DFT results

Formula  Symmetry  Method  Result
brownmillerite-type Ca2FeGaO5  -  r²SCAN+U  principal EFG component V_zz at the Ca site 2.86 ×10²¹ V/m²; EFG asymmetry parameter η at the Ca site 0.47; magnitude of C_Q(Ca) 2.83 MHz; position of the highest-frequency peak in the calcium NQR spectrum 0.592 MHz; principal EFG component V_zz at the Fe site 8.11 ×10²¹ V/m²; EFG asymmetry parameter η at the Fe site 0.29
Ba2Ca6Mg  C2/m  r²SCAN  principal EFG component V_zz at the Ba site -6.52 ×10²¹ V/m²; EFG asymmetry parameter η at the Ba site 0.72; magnitude of C_Q(Ba) 37.2 MHz; position of the highest-frequency peak in the barium NQR spectrum 20.1 MHz; principal EFG component V_zz at the Mg site -0.41 ×10²¹ V/m²; EFG asymmetry parameter η at the Mg site 0.17
YBiFe6(BO3)8  P2  r²SCAN+U  principal EFG component V_zz at the Y site -5.23 ×10²¹ V/m²; EFG asymmetry parameter η at the Y site 0.05; principal EFG component V_zz at the Bi site -11.9 ×10²¹ V/m²; EFG asymmetry parameter η at the Bi site 0.10; magnitude of C_Q(Bi) 122 MHz; position of the highest-frequency peak in the bismuth NQR spectrum 20.3 MHz
Li2YNpF8  I-4  r²SCAN+U  principal EFG component V_zz at the Y site -2.41 ×10²¹ V/m²; EFG asymmetry parameter η at the Y site 0.36
SrPtBi3  Pmn21  r²SCAN+rVV10  principal EFG component V_zz at the Sr site -4.69 ×10²¹ V/m²; EFG asymmetry parameter η at the Sr site 0.71; magnitude of C_Q(Sr) 34.6 MHz; position of the highest-frequency peak in the strontium NQR spectrum 5.52 MHz
CaPdSi  P21/c  r²SCAN  principal EFG component V_zz at the Ca site 1.26 ×10²¹ V/m²; EFG asymmetry parameter η at the Ca site 0.93; magnitude of C_Q(Ca) 1.25 MHz; position of the highest-frequency peak in the calcium NQR spectrum 0.242 MHz; principal EFG component V_zz at the Si site 2.79 ×10²¹ V/m²; EFG asymmetry parameter η at the Si site 0.93
C5H4MgN2O5  P21  r²SCAN+rVV10  principal EFG component V_zz at the Mg site 0.74 ×10²¹ V/m²; EFG asymmetry parameter η at the Mg site 0.47; magnitude of C_Q(Mg) 3.54 MHz; position of the highest-frequency peak in the magnesium NQR spectrum 1.02 MHz
BaCaVF6  P-31c  r²SCAN+U  principal EFG component V_zz at the F site 3.60 ×10²¹ V/m²; EFG asymmetry parameter η at the F site 0.44
Y2Pd4CuSb3  P-4m2  r²SCAN  principal EFG component V_zz at the Y site 2.51 ×10²¹ V/m²; EFG asymmetry parameter η at the Y site 0.80; principal EFG component V_zz at the Cu site 1.34 ×10²¹ V/m²; EFG asymmetry parameter η at the Cu site 0.00; magnitude of C_Q(Cu) 7.14 MHz; position of the highest-frequency peak in the copper NQR spectrum 3.57 MHz
Sn4TeSe4  I4/m  r²SCAN+rVV10  principal EFG component V_zz at the Sn site 3.99 ×10²¹ V/m²; EFG asymmetry parameter η at the Sn site 0.64; principal EFG component V_zz at the Te site -51.9 ×10²¹ V/m²; EFG asymmetry parameter η at the Te site 0.00; principal EFG component V_zz at the Se site -9.16 ×10²¹ V/m²; EFG asymmetry parameter η at the Se site 0.31
La2SnSi2  Cmmm  r²SCAN  principal EFG component V_zz at the La site 4.85 ×10²¹ V/m²; EFG asymmetry parameter η at the La site 0.32; magnitude of C_Q(La) 24.2 MHz; position of the highest-frequency peak in the lanthanum NQR spectrum 5.13 MHz; principal EFG component V_zz at the Sn site -23.5 ×10²¹ V/m²; EFG asymmetry parameter η at the Sn site 0.85
AgGa  P-6m2  r²SCAN  principal EFG component V_zz at the Ga site -4.59 ×10²¹ V/m²; EFG asymmetry parameter η at the Ga site 0.00; magnitude of C_Q(Ga) 19.0 MHz; position of the highest-frequency peak in the gallium NQR spectrum 9.50 MHz